DFT results

transition-state theory on optB88-vdW//r²SCAN+rVV10 gives (benzene)(1,3-cyclohexadiene)ruthenium adsorbed on a full inhibitor layer of bis(dimethylamino)dimethylsilane (bound by SiMe2(NMe2)2 + H* → SiC4H12N* + C2H7N; 2.1 per nm²), less one molecule per cell, on amorphous SiO2 with 4.1 OH per nm² (1.45 nm² cell) (remark: not checked against measurements; one patch of a glass that a learned potential made; the reference layer relaxed to a lower form; the slab has a lower form; with estimated vibrations) a Arrhenius activation energy of molecular desorption (250 °C) of 0.98 eV, a log10 of the rate constant of molecular desorption in s⁻¹ (150 °C) of 6.2, a log10 of the rate constant of molecular desorption in s⁻¹ (250 °C) of 8.5 and a log10 of the rate constant of molecular desorption in s⁻¹ (350 °C) of 10.0.

ωB97M-V//ωB97X-D3(BJ) gives the gas-phase oxidative-addition pathway from Ir(CH2CHCH2)(CO)2 + SiH2Cl2 to Ir(CH2CHCH2)(SiH2Cl)Cl(CO)2 (remark: this method missed its lab check on transition metals' reaction enthalpies) a reaction enthalpy at 298 K of -37.2 kJ/mol, a Gibbs energy of reaction at 100 °C and 1 bar of 29.9 kJ/mol, a Gibbs energy of reaction at 200 °C and 1 bar of 48.1 kJ/mol, a Gibbs energy of reaction at 300 °C and 1 bar of 66.3 kJ/mol and a Gibbs energy of reaction at 400 °C and 1 bar of 84.3 kJ/mol.

HSE predicts that N on O's site in a stack of monoclinic HfO2(010) between W(110) electrodes (in monoclinic HfO2, 9.8 Å from the outermost electrode layer at interface 1, site with 3 Hf nearest neighbours, areal density 9.4×10¹³ cm⁻²) (remark: one site in one model) has a charge state at the electrode's Fermi level of -1 e, a number of Bader electrons that the electrode gains from the defect of -0.28, a length of the N atom's shortest bond, to Hf of 1.98 Å and a Bader charge of the N atom of -1.70 e.

one-shot HSE06 on r²SCAN+rVV10 orbitals and geometries gives a vacuum-separated HfO2 (111) slab containing 5 cation planes and constructed from the non-centrosymmetric orthorhombic structure (space group Pca2_1) ([001] polar axis, 1×2 in-plane cell, 3 F⁻ per 90 Å² cell added to the positive side, each paired with one F replacing O on the negative side) (remark: this method missed its lab check; the k-mesh can miss a band edge) an ionisation energy (from the bulk band edge, polarization's positive face) of 8.11 eV and an ionisation energy (from the bulk band edge, polarization's negative face) of 7.39 eV.